Crystal & Symmetry & Case & Method & Result & observed \\
\hline
LiCoO2 & P4/mmm, tetragonal & - & PBE & lattice constant a 2.947 Å; lattice constant c 3.776 Å & - \\
rock-salt YSb & - & La replacing Y, 1 of 16 replaced & PBE & lattice constant a 6.229 Å; mean distance from the doped site to its 6 nearest neighbours 3.174 Å; change in volume per atom 1.103 % & - \\
Ta2O5 & Pmmn, orthorhombic & - & PBEsol & lattice constant a 3.845 Å; lattice constant b 13.02 Å; lattice constant c 3.867 Å & - \\
Hf3S5Se & P3m1 & P substituting for S (site 5 of 5), 1 in 20 & PBE+D3(BJ) & lattice constant a 3.617 Å; lattice constant c 17.29 Å; mean distance from the doped site to its 3 nearest neighbours 2.561 Å; change in volume per atom -1.027 % & - \\
ordered Hf0.4Zr0.6N & R-3m, rhombohedral & - & PBEsol & lattice constant a 3.202 Å; lattice constant c 39.30 Å & - \\
Hf2NP & R-3m & - & PBE & lattice constant a 3.408 Å; lattice constant c 17.54 Å & - \\
zinc-blende GaSb & - & - & r2SCAN & lattice constant a 6.133 Å; density 5.513 g/cm³; mean distance to the nearest neighbour 2.656 Å; mean distance from Ga to its 4 nearest neighbours 2.656 Å & a = 6.096 Å (zincblende, 298 K), density 5.61 g/cm³ (cubic) \\
zinc-blende CdTe & F-43m, cubic & Bi replacing Te, 1 of 16 replaced & PBEsol & lattice constant a 6.496 Å; mean distance from the doped site to its 4 nearest neighbours 2.812 Å; change in volume per atom 0.346 % & - \\
Pt3Al & Pm-3m & In substituting for Al, 1 in 8 & PBE & lattice constant a 3.934 Å; mean distance from the doped site to its 12 nearest neighbours 2.836 Å; change in volume per atom 1.310 % & - \\
perovskite KNiF3 & Pm-3m, cubic & Ba replacing K, 1 of 6 replaced & PBEsol & lattice constant a 4.017 Å; mean distance from the doped site to its 12 nearest neighbours 2.792 Å; change in volume per atom 3.125 % & - \\
vacancy-ordered double perovskite Cs2SnCl6 & Fm-3m, cubic & Rb replacing Cs, 1 of 8 replaced & PBE & lattice constant a 10.70 Å; mean distance from the doped site to its 12 nearest neighbours 3.754 Å; change in volume per atom -1.044 % & - \\
Cd4S3Se & P3m1 & P substituting for Se, 11.1% P & r2SCAN & lattice constant a 4.195 Å; lattice constant c 13.72 Å; mean distance from the doped site to its 4 nearest neighbours 2.496 Å; change in volume per atom -0.344 % & - \\
SiC & I-4m2, tetragonal & B replacing C, doped with 12.5% boron and biaxially strained by +0.5% in the (001) plane & PBE & lattice constant a 3.112 Å; lattice constant c 4.455 Å; mean distance from the doped site to its 4 nearest neighbours 1.946 Å; change in volume per atom 1.794 % & - \\
HfSnS4 & P-3m1 & - & PBE+D3(BJ) & lattice constant a 3.637 Å; lattice constant c 11.56 Å & - \\
SrCu2As2 & I4/mmm, tetragonal & Li replacing Cu, 1 of 10 replaced & r2SCAN & lattice constant a 4.211 Å; lattice constant c 10.76 Å; mean distance from the doped site to its 4 nearest neighbours 2.533 Å; change in volume per atom 0.406 % & - \\
AlB2-type LuB2 & - & - & PBEsol & lattice constant a 3.212 Å; lattice constant c 3.654 Å; density 9.996 g/cm³; mean distance to the nearest neighbour 2.104 Å; mean distance from Lu to its 12 nearest neighbours 2.603 Å & a = 3.244 Å (AlB2 type), density 9.656 g/cm³ (X-ray density) \\
GeSi2N4 & Pm, monoclinic & C replacing N (site 4 of 8), doped with 12.5% carbon & PBEsol & lattice constant a 7.866 Å; lattice constant b 3.005 Å; lattice constant c 7.776 Å; mean distance from the doped site to its 3 nearest neighbours 1.821 Å; change in volume per atom 2.714 % & - \\
ordered Ta0.5Nb0.5P & Cm, monoclinic & - & r2SCAN & lattice constant a 11.90 Å; lattice constant b 3.331 Å; lattice constant c 6.660 Å & - \\
NbN & I41md, tetragonal & - & PBE & lattice constant a 2.910 Å; lattice constant c 10.33 Å & - \\
Ga3BAs4 & P-43m, cubic & - & PBE & lattice constant a 5.531 Å & - \\
GaAl5Sb6 & Pm & Sn substituting for Al (site 2 of 5), 1 in 10 & PBEsol & lattice constant a 7.615 Å; lattice constant b 4.393 Å; lattice constant c 10.71 Å; mean distance from the doped site to its 4 nearest neighbours 2.852 Å; change in volume per atom 2.226 % & - \\
ordered HfSe1.75Te0.25 & Pm, monoclinic & Bi replacing Se (site 1 of 7), doped with 14.3% bismuth & r2SCAN+D3(BJ) & lattice constant a 6.528 Å; lattice constant b 3.742 Å; lattice constant c 13.10 Å; mean distance from the doped site to its 3 nearest neighbours 3.054 Å; change in volume per atom 2.826 % & - \\
NbWSe4 & Cm, monoclinic & - & PBE+D3(BJ) & lattice constant a 12.57 Å; lattice constant b 3.355 Å; lattice constant c 5.809 Å; density 8.131 g/cm³; mean distance to the nearest neighbour 2.544 Å; β of the conventional cell 98.87 ° & - \\
LaY2AlO6 & R3 & Sr substituting for Y (site 1 of 2), 1 in 6 & r2SCAN & lattice constant a 5.700 Å; lattice constant c 14.54 Å; mean distance from the doped site to its 6 nearest neighbours 2.498 Å; change in volume per atom 0.665 % & - \\